At the rev-vdW-DF2 level, the band of the symmetric C-H stretch of CH2 bonded to two C (2 modes per cell) at the reacting site after the step O-H* + SiMe3(NC4H8) → O-SiMe2(NC4H8)* + CH4 on α-cristobalite SiO2(101) surface with 4.9 single silanol groups per nm² (slab model with a cell area of 1.6 nm²) (remark: the product may have lower forms) shows a mean length of the stretching bonds of 1.101 Å.